Calculated properties

SrPd4As6 (space group C2/c, No. 15) was studied in r²SCAN, where its average Sr Bader charge equals 1.48 e, its average Pd Bader charge equals -0.28 e and its average As Bader charge equals -0.06 e.

SrCa2Pd2Pt7 (space group R-3m) was studied in r²SCAN, where its average Sr Bader charge equals 1.45 e, its average Ca Bader charge equals 1.43 e, its average Pd Bader charge equals -0.18 e and its average Pt Bader charge equals -0.56 e.